2×1-reconstructed Si(100) slab with both atoms of every dimer singly H-terminated, surface Si atom (bonded to 3 Si, and to S of the adsorbate; 2.8 Å below the adsorbate-free surface's top heavy atom; one of 2 alike) beside reacted SF4 (split into F2S (on Si) and 2 × F (on Si)), 0.85 nm⁻² coverage | r²SCAN on r²SCAN+rVV10 geometries (remark: other products may be lower) | Bader charge of Si (ground state) 0.28 e | Bader charge of Si (with the core hole, counting its charge) -0.89 e | range of the initial-state Si 2p3/2 shifts over the like atoms (highest less lowest) 0.12 eV
α-cristobalite SiO₂(101) with OSiMe3 and OH coverages of 2.4 and 2.4 nm⁻², Si atom (in C3H9Si; bonded to 3 C, and to O of the surface) of the adsorbed product of the step O-H* + SiMe3(NMe2) → O-SiMe3* + HNMe2, 0.61 nm⁻² coverage | r²SCAN on r²SCAN+rVV10 geometries (remark: one of several forms of this termination; the product may have lower forms) | Bader charge of Si (ground state) 2.90 e | Bader charge of Si (with the core hole, counting its charge) 2.18 e | adsorbate's gain of Bader electrons with the core hole (which overstates the charge transfer) 0.23
bare (0001) β-Si₃N₄, surface Si atom (bonded to 3 N, and to Cl of the adsorbate; 0.2 Å below the adsorbate-free surface's top heavy atom) beside reacted AlMe2Cl (split into Al (on N), 2 × CH3 (on Si) and Cl (on Si)), 0.67 nm⁻² coverage | r²SCAN on r²SCAN+rVV10 geometries (remark: the surface is metastable, as it has a lower form; other products may be lower) | Bader charge of Si (ground state) 3.02 e | Bader charge of Si (with the core hole, counting its charge) 2.80 e
sinoite (disilicon dinitride oxide), hydrogen-oxygen pair (Hᵢ–O_N), in the q = 0 charge state | r2SCAN | Bader charge of Si (one atom 0.7 Å from the defect's centre) 3.02 e | Bader charge of O (one atom 1.3 Å from the defect's centre) -1.63 e | Bader charge of N (one atom 1.8 Å from the defect's centre) -2.31 e | Bader charge of N (one atom 1.9 Å from the defect's centre) -2.30 e | Bader charge of O (one atom 2.1 Å from the defect's centre) -1.62 e | Bader charge of Si (one atom 3.0 Å from the defect's centre) 3.16 e
bare Ru(0001), Si atom (in C2H6FSi; bonded to F and 2 C, and to Ru of the surface) of reacted SiMe3F (split into C2H6FSi (on Ru) and CH3 (on Ru)), coverage 0.99 per nm² | r²SCAN on r²SCAN+rVV10 geometries (remark: other products may be lower) | Bader charge of Si (ground state) 2.25 e | Bader charge of Si (with the core hole, counting its charge) 1.51 e | adsorbate's gain of Bader electrons with the core hole (which overstates the charge transfer) 0.98
hafnium nitride (space group Fm-3m), silicon diffusing interstitially | r2SCAN | Bader charge of Si (in the lowest state) -0.70 e | magnetic moment of Si (in the lowest state) 0.0 μB | relaxation volume (in the lowest state) 22.7 Å³ | shortest Si-N distance (in the lowest state) 1.71 Å
wurtzite aluminum nitride (space group P6₃mc), silicon-carbon pair (Si_Al–C_N), charge 0, atom: Si with 1 C at 1.78 Å and 3 N at 1.81 Å, part of the defect | r2SCAN | Bader charge of Si (ground state) 2.94 e
bare TiN(100) surface, Si atom (in H9NSi3; bonded to 2 H and N, and to N of the surface) of reacted trisilylamine (rearranged), 0.86 nm⁻² coverage | r²SCAN on r²SCAN+rVV10 geometries (remark: other products may be lower) | Bader charge of Si (ground state) 2.83 e | Bader charge of Si (with the core hole, counting its charge) 2.23 e | adsorbate's gain of Bader electrons with the core hole (which overstates the charge transfer) 0.77